First-principles data

formula & symmetry & case & functional & remark & result \\
\hline
HgBiAs & P3m1 & (11-20) facet, 6.1 Å thin film & HISS+SOC & - & computed smallest direct gap 1.035 eV \\
K5AuCl4 & C2/m & (010) facet, 4.4 Å thin film & HISS+SOC & - & computed band gap 4.08 eV \\
SC16 GaAs & Pa-3 & P substituting for As, 1 in 16 & r2SCAN meta-GGA & - & computed gap between filled and empty levels 0.000 eV \\
BaAsP2 & P-1 & - & DFT (PBEsol) & - & bulk modulus 45 GPa \\
SrCa4S5 & C2/m & - & PET-MAD-S 1.6+D3(BJ) (machine-learned potential) & - & volume 23.7 Å³/atom \\
SiBiTe3 & R-3 & ultrathin sheet, 1 ML & rVV10 & - & formation energy -0.06 eV/atom \\
Ta2VRu5 & Pbam & (100) surface, 8.0 Å film & r2SCAN+SOC & - & computed band gap 0.00 eV \\
Cs5CuO2Te & P4/mmm & Zn on the Cu site (Zn(Cu)), 1/4 substitution & HSE06 hybrid DFT & doubtful & net spin moment of the cell 1 μB \\
YScPt & P-62m & (10-10) surface, 6.1 Å film & DFT (PBEsol) & - & computed band gap 0.00 eV \\
Zr2Ir3PtSi4 & P-4m2 & neutral Ir antisite on the Zr site (Ir(Zr)), calculated in a cell of 40 atoms & mBEEF & - & density of states within about 0.4 eV of the Fermi level 0.396 states/eV per atom \\
HfZrAu2 & P4mm & - & r2SCAN+rVV10 & - & density of states within about 0.4 eV of the Fermi level 0.480 states/eV per atom \\
Cd2Hg8S5Se5 & P1 & Te on the Se site (Te(Se)) (site 2 of 5), 1/10 substitution & r2SCAN meta-GGA & - & lattice constant a 4.302 Å; lattice constant b 8.608 Å; lattice constant c 15.38 Å; mean distance from the doped site to its 4 nearest neighbours 2.793 Å; change in volume per atom 0.981 % \\
Rh4CoGa5 & P4/mmm & - & HSE06 hybrid DFT & doubtful: it includes the strain energy of another functional's geometry & formation energy -0.80 eV/atom \\
Mg2ZrTi & P4mm & (110) facet, 6.3 Å thin film & DFT (PBEsol) & - & work function 3.54 eV \\
CsLiHgTe2 & I-4m2 & Mn on the Li site (Mn(Li)), 1/5 substitution & DFT (PBEsol) & - & substitution energy 2.62 eV \\
RhPt2 & I4/mmm & neutral vacant Pt site (Va(Pt)), calculated in a cell of 27 atoms & r2SCAN+D3(BJ) & - & density of states within about 0.4 eV of the Fermi level 1.437 states/eV per atom \\
Ca3InGa & - & slab model of the (001) surface, ~8 Å slab cut parallel to {110} of the tetragonal parent structure, with Ba occupying the outermost Ca sites & HISS & - & work function 2.41 eV \\
LiSnBr3 & P21/m & (010) facet, 6.5 Å thin film & HSE06 hybrid DFT & - & ionization energy 6.54 eV \\
TaMoS2Se2 & P2/m & ultrathin sheet, 2 layers thick & rVV10 & - & work function 5.56 eV \\
Zr2N2O & C2/m & (100) facet, 9.5 Å thin film & r2SCAN meta-GGA & - & ionization energy 4.31 eV \\
ZrO2 (zirconium(IV) oxide) & Pca21 & (110) facet, 10.9 Å thin film & HSEsol & - & ionization energy 6.65 eV \\
Cs2Ca2H2ClF3 & Fmmm & - & MS0 & - & mean electron effective mass 0.62 m_e \\
TiVSnS6 & R3 & sheet, 1 layer & r2SCAN+rVV10 & doubtful & work function 5.92 eV \\
Sc2Mn2FeCo3C2 & Fmmm & - & r2SCAN meta-GGA & doubtful & formation energy -0.13 eV/atom \\